[r2SCAN] ditungsten carbide(210) [Pnnm, orthorhombic]: surface energy γ = 2.93 J/m2
[r2SCAN] BaLa₂O₄(302) [Pnma, orthorhombic]: surface energy γ = 0.80 J/m2
[r2SCAN] AgZn₂GaO₄(110) [I4̄2m, tetragonal]: surface energy γ = 1.10 J/m2
[r2SCAN] Mn₂CoSn₃(041) [Cmmm, orthorhombic]: surface energy γ = 1.00 J/m2
[r2SCAN] ScTi₂N₂(011̄8) [R3̄m, rhombohedral]: surface energy γ = 1.91 J/m2
[r2SCAN+rVV10] ZnInAsTe(010) [Pmn2₁, orthorhombic]: surface energy γ = 0.41 J/m2
[r2SCAN] YAlGeO5 [Pbam], (121) surface: surface energy γ = 1.53 J/m2
[r2SCAN] Rb₂Ir₂PtGe₃(001) [P4̄2m, tetragonal]: surface energy γ = 0.06 J/m2
[r2SCAN+rVV10] ordered Sb₂Se₁.₅S₁.₅(103) [P2₁/m, monoclinic]: surface energy γ = 0.26 J/m2
[r2SCAN] Sc₃Ni₇B₂(011̄2) [R3̄m, rhombohedral], spin polarisation off: surface energy γ = 2.21 J/m2
[r2SCAN+rVV10] CsLa₂YTe₄(011̄8) [R3̄m, rhombohedral]: surface energy γ = 0.47 J/m2
[r2SCAN] Lu₃Ru₄Ge₁₃(210) [Pm3̄n, cubic]: surface energy γ = 1.11 J/m2